Simulation summary

formula & symmetry & case & method & remark & result \\
\hline
Ca₃Ni₂Zn₂Sb₄ & P3̄m1 & - & PBEsol+DMFT & - & largest screened d-shell local moment in the paramagnetic phase 0.303 Bohr magnetons; largest instantaneous d-electron local moment 0.954 Bohr magnetons \\
NiAg₈In₅ & Amm2 & - & PBEsol+DMFT & - & largest screened d-shell local moment in the paramagnetic phase 0.181 Bohr magnetons; largest instantaneous d-electron local moment 0.987 Bohr magnetons \\
ZrFeOs2B2 & Cmmm & - & PBEsol+DMFT & - & largest screened d-shell local moment in the paramagnetic phase 0.918 Bohr magnetons; largest instantaneous d-electron local moment 1.903 Bohr magnetons; quasiparticle mass renormalisation 1.690 \\
Hf₆FeSe₂ & P31m & P replacing Se, site fraction 1/6 & PBEsol+DMFT & - & largest screened d-shell local moment in the paramagnetic phase 0.199 Bohr magnetons; largest instantaneous d-electron local moment 1.739 Bohr magnetons \\
FeCo₃Pt₄ & I4/mmm & neutral Pt-on-Fe antisite defect, 32-site supercell & PBEsol+DMFT & - & largest screened d-shell local moment in the paramagnetic phase 2.718 Bohr magnetons; largest instantaneous d-electron local moment 2.908 Bohr magnetons \\
MoVSe₄ & Pmma & - & PBEsol+DMFT & - & largest screened d-shell local moment in the paramagnetic phase 0.469 Bohr magnetons; largest instantaneous d-electron local moment 1.886 Bohr magnetons \\
In₂AuCoSb₂ & R3̄m & (112̄0) facet, 4.4 Å thick film & PBEsol+DMFT & - & largest screened d-shell local moment in the paramagnetic phase 0.273 Bohr magnetons; largest instantaneous d-electron local moment 1.432 Bohr magnetons; quasiparticle mass renormalisation 1.260 \\
TiCoSi & P6̄2m & - & PBEsol+DMFT & - & largest screened d-shell local moment in the paramagnetic phase 0.163 Bohr magnetons; largest instantaneous d-electron local moment 1.608 Bohr magnetons \\
TbRu₃B₂ & P6/mmm & O replacing B, dopant: O, 8.33% & PBEsol+DMFT & - & largest screened d-shell local moment in the paramagnetic phase 0.135 Bohr magnetons; largest instantaneous d-electron local moment 1.526 Bohr magnetons \\
Ni₂PtF₈ & C2/m & (001) facet, 4.2 Å thick film & PBEsol+DMFT & not the ground state & largest screened d-shell local moment in the paramagnetic phase 1.930 Bohr magnetons; largest instantaneous d-electron local moment 1.949 Bohr magnetons \\
alpha-PbO2-type MnF₂ & - & neutral Mn-site vacancy, 24-site supercell & PBEsol+DMFT & - & largest screened d-shell local moment in the paramagnetic phase 4.921 Bohr magnetons; largest instantaneous d-electron local moment 4.929 Bohr magnetons \\
Mn2CoAl & F-43m & - & PBEsol+DMFT & - & largest screened d-shell local moment in the paramagnetic phase 3.170 Bohr magnetons; largest instantaneous d-electron local moment 3.424 Bohr magnetons \\
Ti₄In₂CO & P3̄m1 & - & PBEsol+DMFT & - & largest screened d-shell local moment in the paramagnetic phase 0.250 Bohr magnetons; largest instantaneous d-electron local moment 1.635 Bohr magnetons \\
D019 Co3Pt & P63/mmc & neutral Co vacancy, 24-atom cell & PBEsol+DMFT & - & largest screened d-shell local moment in the paramagnetic phase 1.171 Bohr magnetons; largest instantaneous d-electron local moment 1.761 Bohr magnetons \\
MgV₂HfO₆ & R3 & - & PBEsol+DMFT & - & largest screened d-shell local moment in the paramagnetic phase 1.939 Bohr magnetons; largest instantaneous d-electron local moment 2.143 Bohr magnetons \\
MnNi₂ & I4₁/amd & (001) facet, 10.8 Å thick film & PBEsol+DMFT & - & largest screened d-shell local moment in the paramagnetic phase 3.840 Bohr magnetons; largest instantaneous d-electron local moment 3.937 Bohr magnetons \\
Rh₃Pt & P6₃/mmc & (0001) facet, 4.4 Å thick film & PBEsol+DMFT & - & largest screened d-shell local moment in the paramagnetic phase 0.248 Bohr magnetons; largest instantaneous d-electron local moment 1.346 Bohr magnetons; quasiparticle mass renormalisation 1.290 \\
B1 YN & - & vanadium replacing Y, site fraction 1/16 & PBEsol+DMFT & - & largest screened d-shell local moment in the paramagnetic phase 1.250 Bohr magnetons; largest instantaneous d-electron local moment 1.952 Bohr magnetons \\
Ti₂MnFe & Fm3̄m & (110) facet, 6.2 Å thick film & PBEsol+DMFT & - & largest screened d-shell local moment in the paramagnetic phase 2.334 Bohr magnetons; largest instantaneous d-electron local moment 2.864 Bohr magnetons \\
TaNi₃ & - & (0001)-oriented film, thickness ≈ 13 Å, Co substituted for the outermost Ni & PBEsol+DMFT & - & largest screened d-shell local moment in the paramagnetic phase 0.363 Bohr magnetons; largest instantaneous d-electron local moment 1.466 Bohr magnetons; quasiparticle mass renormalisation 1.551 \\
VS₂ & Cmce & freestanding sheet, N = 4 layers & PBEsol+DMFT & - & largest screened d-shell local moment in the paramagnetic phase 0.476 Bohr magnetons; largest instantaneous d-electron local moment 1.806 Bohr magnetons; quasiparticle mass renormalisation 1.469 \\
MnRu₂Sn & Fm3̄m & (110) facet, 8.7 Å thick film & PBEsol+DMFT & not the ground state & largest screened d-shell local moment in the paramagnetic phase 3.788 Bohr magnetons; largest instantaneous d-electron local moment 3.915 Bohr magnetons \\
HfMoO₄ & I4₁/amd & - & PBEsol+DMFT & - & largest screened d-shell local moment in the paramagnetic phase 1.885 Bohr magnetons; largest instantaneous d-electron local moment 2.206 Bohr magnetons \\
Fe5CoNi4 & P4/mmm & - & PBEsol+DMFT & - & largest screened d-shell local moment in the paramagnetic phase 2.240 Bohr magnetons; largest instantaneous d-electron local moment 2.591 Bohr magnetons \\
Mn3Pt & Pm-3m & Li substituting for Mn, 1 in 24 & PBEsol+DMFT & - & largest screened d-shell local moment in the paramagnetic phase 2.729 Bohr magnetons; largest instantaneous d-electron local moment 3.146 Bohr magnetons \\
CsCl-type CoGa & - & - & PBEsol+DMFT & - & largest screened d-shell local moment in the paramagnetic phase 0.201 Bohr magnetons; largest instantaneous d-electron local moment 1.370 Bohr magnetons \\
CrB₄ & Immm & - & PBEsol+DMFT & - & largest screened d-shell local moment in the paramagnetic phase 0.036 Bohr magnetons; largest instantaneous d-electron local moment 1.790 Bohr magnetons \\
WCo & R3̄m & - & PBEsol+DMFT & - & largest screened d-shell local moment in the paramagnetic phase 0.413 Bohr magnetons; largest instantaneous d-electron local moment 1.542 Bohr magnetons; quasiparticle mass renormalisation 1.581 \\
La₃MnGaSe₇ & P6₃ & neutral Se-site vacancy (site 2 of 3), 24-site supercell & PBEsol+DMFT & not the ground state & largest screened d-shell local moment in the paramagnetic phase 4.728 Bohr magnetons; largest instantaneous d-electron local moment 4.757 Bohr magnetons \\
scheelite-type CaMoO4 & I41/a & Hf substituting for Ca, 1 in 4 & PBEsol+DMFT & - & largest screened d-shell local moment in the paramagnetic phase 0.811 Bohr magnetons; largest instantaneous d-electron local moment 1.640 Bohr magnetons \\
LaTiNbO₆ & C2 & - & PBEsol+DMFT & - & largest screened d-shell local moment in the paramagnetic phase 0.031 Bohr magnetons; largest instantaneous d-electron local moment 1.170 Bohr magnetons \\
MnPbTeO₆ & P312 & neutral O-site vacancy, 27-site supercell & PBEsol+DMFT & not the ground state & largest screened d-shell local moment in the paramagnetic phase 3.036 Bohr magnetons; largest instantaneous d-electron local moment 3.238 Bohr magnetons \\